Calculated properties

Crystal & Theory & Remark & Log10 of the backward rate constant in s⁻¹ (300 °C, per site at unit coverages) \\
\hline
the reaction SiH2OC(CH3)(CHC(CH3)(O))* → SiHOC(CH3)(CHC(CH3)(O))* + H* on Ir(211) & harmonic transition-state theory on r2SCAN+rVV10//rev-vdW-DF2 & the same calculation in rev-vdW-DF2 missed its lab check on barriers; the saddle is mainly another motion than the bond's breaking & -2.5 \\